Calculated properties

Q: What does GGA-PBEsol give for CrMo2N4Ru (P-3m1)?
A: The density of states within about 0.2 eV of the Fermi level is 0.679 states/eV per atom.

Q: What does GW (G0W0@HSE06) give for the point defect V_H^{0} in YC3O6H3 (R3m) (26-atom cell)?
A: The calculated widest gap near the Fermi level is 5.269 eV and the calculated gap between filled and empty levels is 5.269 eV.

Q: What does GGA-PBEsol give for the (10-10) facet of GaLaPd2 (P63/mmc) (11.4 Å film)?
A: The surface energy is 1.53 J/m².

Q: What does BEEF-vdW give for the point defect Cd_Zn (6-fold site) in SrZn2 (P63/mmc) (1 in 24) (remark: doubtful: it includes the strain energy of another functional's geometry)?
A: The substitution energy is -0.04 eV.

Task: estimate the HSE result for MgZrSe2 (P63/mmc).
Answer: calculated smallest direct gap 1.278 eV

Task: estimate the GGA-PBEsol result for the (100) surface of Au2Cu2Sn (P4/mbm) (6.9 Å film) (remark: doubtful).
Answer: work function 4.25 eV

Task: estimate the r²SCAN result for the (100) facet of ClHgTl (P4/nmm) (10.9 Å film).
Answer: ionization potential 5.07 eV

Q: What does MS0 give for the point defect Au_Si in Ni3Si (Pm-3m) (1 in 8)?
A: The substitution energy is 2.76 eV.

Task: estimate the MACE-MPA-0 (machine-learned potential) result for the point defect Si_Pt^{0} in GaPt4Si (P4/mmm) (24-atom cell, from the pure elements).
Answer: formation energy 1.44 eV

Q: What does GGA-PBEsol give for Ag5MgPd6 (Cmmm)?
A: The volume is 15.5 Å³ per atom.

Task: estimate the GGA-PBEsol result for a (10-10) film of ScInTe2 (about 11 Å thick (on the ordered crystal's own axes), with Au for the outermost In) (remark: doubtful: the cells may differ in a second way, such as a distortion that only some of them made, so their differences needn't come from the stated change).
Answer: work function 4.77 eV

Task: estimate the r²SCAN result for the (001) surface of TiSiGe (P2/c) (8.4 Å film).
Answer: density of states within about 0.2 eV of the Fermi level 0.607 states/eV per atom

Task: estimate the optB88-vdW result for Al4IrNiRh (Amm2).
Answer: density of states within about 0.4 eV of the Fermi level 0.395 states/eV per atom

Task: estimate the PET-OMAD-S (machine-learned potential) result for the point defect V_S^{0} (next to 4 Cd and 2 Sn) in Cd7S2Se6Sn (P1) (32-atom cell, from the pure elements).
Answer: formation energy 1.89 eV

Task: estimate the vdW-DF-cx result for the (100) facet of Ag4Cl5Na (I4/mmm) (7.7 Å film).
Answer: electron affinity 3.89 eV

Q: What does r²SCAN+rVV10 give for the (0001) facet of BaPb3 (R-3m) (22.6 Å film) (remark: doubtful: it includes the strain energy of another functional's geometry)?
A: The surface energy is 0.52 J/m².

Q: What does r²SCAN give for the point defect Be_Al (site 2 of 5) in Al5As3GaSb3 (Pm) (1 in 20)?
A: The lattice constant a is 7.271 Å, the lattice constant b is 4.142 Å, the lattice constant c is 10.22 Å, the mean distance from the doped site to its 4 nearest neighbours is 2.382 Å and the change in volume per atom is -1.163 %.

Task: estimate the r²SCAN result for a sheet of Zr3NbTe8 (R-3m) (2 layers) (remark: doubtful).
Answer: density of states within about 0.2 eV of the Fermi level 0.255 states/eV per atom

Task: estimate the r²SCAN+D3(BJ) result for the point defect V_Pt^{0} (next to 6 Se) in Pt2Se3 (C2/m) (30-atom cell, Se-rich).
Answer: formation energy 2.53 eV

Q: What does SevenNet-l3i5 (machine-learned potential) give for a neutral Cu interstitial in AgF3 (Im-3) (32-atom cell, F-rich)?
A: The formation energy is -2.91 eV.

Q: What does rVV10 give for ordered In0.125Ga0.875Se0.5S0.5 (Pm)?
A: The calculated widest gap near the Fermi level is 0.557 eV and the calculated gap between filled and empty levels is 0.557 eV.

Task: estimate the optB88-vdW result for CoFe5Pt4 (Pmmm).
Answer: density of states within about 0.2 eV of the Fermi level 0.784 states/eV per atom, spin polarisation near the Fermi level -46.21 % and largest spin moment on one atom 2.829 μB

Task: estimate the PET-OMat-S (machine-learned potential) result for the point defect Ru_Ir in IrSb (P63/mmc) (1 in 24).
Answer: substitution energy 0.19 eV

Q: What does SCAN give for the (110) facet of AlAs (6.0 Å film)?
A: The electron affinity is 5.02 eV.
In experiments on AlAs (F-43m), the electron affinity is 3.5 eV (approximate value).